Calculated properties

formula, symmetry, functional, computed minimum vertical gap between the valence and conduction bands [eV]
K2ZrGe2O6, C2/m, DFT (r2SCAN), 4.05